[r²SCAN] V2GeN (space group P63/mmc): bulk modulus = 160 GPa
[r²SCAN] TiPd2Ag (space group P4/mmm, No. 123): bulk modulus = 159 GPa
[r²SCAN] CaAuZn (space group Pnma, No. 62): bulk modulus = 67 GPa
[r²SCAN] La3RuAu2 (space group Cmmm, No. 65): bulk modulus = 73 GPa